DFT results

r2SCAN gives PaCuSi (space group P63/mmc) an EFG Vzz (Cu) of 0.83 ×10²¹ V/m², an asymmetry parameter η of the Cu EFG tensor of 0.00, a magnitude of CQ(Cu) of 4.41 MHz, a highest pure quadrupole resonance frequency of copper of 2.20 MHz, an EFG Vzz (Si) of -0.42 ×10²¹ V/m² and an asymmetry parameter η of the Si EFG tensor of 0.00.
r2SCAN+rVV10 predicts that KMgRuCl6 (space group P312) has an EFG Vzz (Cl) of 14.1 ×10²¹ V/m², an asymmetry parameter η of the Cl EFG tensor of 0.62, a magnitude of CQ(Cl) of 27.9 MHz and a highest pure quadrupole resonance frequency of chlorine of 14.9 MHz.
r2SCAN+U gives TlFeNpO6 (space group P-31c) an EFG Vzz (Tl) of -10.1 ×10²¹ V/m², an asymmetry parameter η of the Tl EFG tensor of 0.10, an EFG Vzz (Fe) of 2.00 ×10²¹ V/m², an asymmetry parameter η of the Fe EFG tensor of 0.08, an EFG Vzz (O) of 6.59 ×10²¹ V/m² and an asymmetry parameter η of the O EFG tensor of 0.92.
r2SCAN+rVV10 predicts that Cs2AgSnCl6 (space group I4/mmm) has an EFG Vzz (Cs) of -0.03 ×10²¹ V/m², an EFG Vzz (Ag) of -0.27 ×10²¹ V/m², an asymmetry parameter η of the Ag EFG tensor of 0.00, an EFG Vzz (Sn) of 0.09 ×10²¹ V/m² and an asymmetry parameter η of the Sn EFG tensor of 0.00.
r2SCAN+U gives monoclinic Ac₂CrMgO₆ (space group P2₁/c) an EFG Vzz (Mg) of -0.70 ×10²¹ V/m², an asymmetry parameter η of the Mg EFG tensor of 0.80, a magnitude of CQ(Mg) of 3.35 MHz, a highest pure quadrupole resonance frequency of magnesium of 0.917 MHz, an EFG Vzz (Cr) of -9.19 ×10²¹ V/m² and an asymmetry parameter η of the Cr EFG tensor of 0.11.
r2SCAN predicts that tetragonal Ru₅SbSi₂Zr₂ (space group P4/mbm) has an EFG Vzz (Zr) of 6.24 ×10²¹ V/m², an asymmetry parameter η of the Zr EFG tensor of 0.61, a magnitude of CQ(Zr) of 26.6 MHz, a highest pure quadrupole resonance frequency of zirconium of 7.50 MHz, an EFG Vzz (Si) of -1.71 ×10²¹ V/m² and an asymmetry parameter η of the Si EFG tensor of 0.35.
r2SCAN+U+rVV10 predicts that triclinic Ag₂Cl₈KMo (space group P-1) has an EFG Vzz (K) of -1.58 ×10²¹ V/m², an asymmetry parameter η of the K EFG tensor of 0.46, a magnitude of CQ(K) of 2.31 MHz, a highest pure quadrupole resonance frequency of potassium of 1.19 MHz, an EFG Vzz (Ag) of 2.79 ×10²¹ V/m² and an asymmetry parameter η of the Ag EFG tensor of 0.95.
r2SCAN+rVV10 predicts that C7H5F2NO (space group P21/c) has an EFG Vzz (O) of -13.7 ×10²¹ V/m², an asymmetry parameter η of the O EFG tensor of 0.50, a magnitude of CQ(O) of 8.48 MHz, a highest pure quadrupole resonance frequency of oxygen of 2.44 MHz, an EFG Vzz (N) of -6.10 ×10²¹ V/m² and an asymmetry parameter η of the N EFG tensor of 0.34.
r2SCAN gives antiperovskite CNi₃Zn an EFG Vzz (Ni) of 2.08 ×10²¹ V/m², an asymmetry parameter η of the Ni EFG tensor of 0.00, a magnitude of CQ(Ni) of 8.14 MHz, a highest pure quadrupole resonance frequency of nickel of 4.07 MHz, an EFG Vzz (Zn) of 0.00 ×10²¹ V/m² and an EFG Vzz (C) of 0.00 ×10²¹ V/m².
r2SCAN predicts that tetragonal In₈Mg (space group I4/mmm) has an EFG Vzz (Mg) of 0.05 ×10²¹ V/m², an asymmetry parameter η of the Mg EFG tensor of 0.00, a magnitude of CQ(Mg) of 0.241 MHz and a highest pure quadrupole resonance frequency of magnesium of 0.072 MHz.
r2SCAN+rVV10 gives C14H11ClN2O (space group P-1) an EFG Vzz (O) of 16.7 ×10²¹ V/m², an asymmetry parameter η of the O EFG tensor of 0.91, a magnitude of CQ(O) of 10.3 MHz, a highest pure quadrupole resonance frequency of oxygen of 2.77 MHz, an EFG Vzz (Cl) of 34.9 ×10²¹ V/m² and an asymmetry parameter η of the Cl EFG tensor of 0.13.
r2SCAN gives monoclinic Ag₂PoS₃ (space group Cc) an EFG Vzz (Po) of -25.9 ×10²¹ V/m² and an asymmetry parameter η of the Po EFG tensor of 0.29.
r2SCAN+rVV10 gives orthorhombic AuGdSeSrTe₂ (space group Cmcm) an EFG Vzz (Sr) of -1.55 ×10²¹ V/m², an asymmetry parameter η of the Sr EFG tensor of 0.18, a magnitude of CQ(Sr) of 11.4 MHz, a highest pure quadrupole resonance frequency of strontium of 1.90 MHz, an EFG Vzz (Gd) of -4.26 ×10²¹ V/m² and an asymmetry parameter η of the Gd EFG tensor of 0.45.
r2SCAN predicts that orthorhombic Au₂S (gold(I) sulfide) (space group Cmcm) has an EFG Vzz (S) of 3.18 ×10²¹ V/m², an asymmetry parameter η of the S EFG tensor of 0.88, a magnitude of CQ(S) of 5.33 MHz and a highest pure quadrupole resonance frequency of sulfur of 2.99 MHz.
r2SCAN predicts that monoclinic Au₂Ba₃Rh₂ (space group C2/m) has an EFG Vzz (Rh) of 6.23 ×10²¹ V/m² and an asymmetry parameter η of the Rh EFG tensor of 0.57.
r2SCAN predicts that trigonal CNPTi₃ (space group P-3m1) has an EFG Vzz (C) of 0.38 ×10²¹ V/m², an asymmetry parameter η of the C EFG tensor of 0.00, an EFG Vzz (P) of -3.37 ×10²¹ V/m², an asymmetry parameter η of the P EFG tensor of 0.00, an EFG Vzz (N) of 0.09 ×10²¹ V/m² and an asymmetry parameter η of the N EFG tensor of 0.00.